Simulation summary

Q: What does LAK give for W substituting for K in KTaO3 (space group Pm-3m) (1 in 8) (remark: doubtful: the moment doesn't fit the electron count, so bands are partly filled on this k-mesh)?
A: The total spin magnetic moment of the cell is 3.785 μ_B and the maximum local spin moment is 3.001 μ_B.

Q: What does r2SCAN give for the neutral V(Lu) defect in francium lutetium oxide (FrLuO₂) (space group P6₃/mmc) (32-atom host supercell) (remark: doubtful: the cell's symmetry or starting geometry may have kept it from a lower structure)?
A: The total spin magnetic moment of the cell is 2.983 μ_B and the maximum local spin moment is 0.399 μ_B.

Task: estimate the r2SCAN result for a neutral P vacancy in LiSrP (space group P63/mmc) (24-atom cell).
Answer: total spin magnetic moment of the cell 1 μ_B and maximum local spin moment 0.045 μ_B

Q: What does PBEsol give for the Sb(Ru) defect in sodium barium ruthenium oxide (NaBa₃Ru₂O₉) (space group P6₃/mmc) (sublattice concentration 1/4) (remark: not the ground state)?
A: The total spin magnetic moment of the cell is 7 μ_B and the maximum local spin moment is 1.194 μ_B.